Calculations on RbK2AmV2O8 [P-3m1] with r2SCAN yield a formation energy relative to the convex hull of 11 meV atom⁻¹, an atomization energy per atom of 5.30 eV atom⁻¹, a volumetric mass density of 4.37 g/cm³ and a formation enthalpy with spin-orbit coupling of -2.684 eV atom⁻¹. With r2SCAN, we obtain for SrMg2Si2 [P21/m] a reflectivity for light of wavelength 450 nm of 52 %, a reflectivity for light of wavelength 550 nm of 47 %, a reflectivity for light of wavelength 633 nm of 44 % and a reflectivity for light of wavelength 650 nm of 43 %.